- amorphous InGaZnO4 (cooled at 3 K/ps), O atom (bonded to 2 In, 1 Ga and 1 Zn; 3.70 Å from the defect) at an O vacancy holding one H (charge -1; as H on metal; the missing O was bonded to 1 In, 1 Ga and 2 Zn; nearest metals Ga at 1.7 Å, Zn at 1.9 Å, In at 2.4 Å, Zn at 2.5 Å and Ga at 3.5 Å): HSE06 on r2SCAN geometries (remark: such values missed their lab check; a learned potential made the glass; it may ionize in a larger cell; metals trap two of the electrons, and in HSE06 such forms are almost never as stable as charge +1) ¹⁷O quadrupolar coupling constant C_Q -2.72 MHz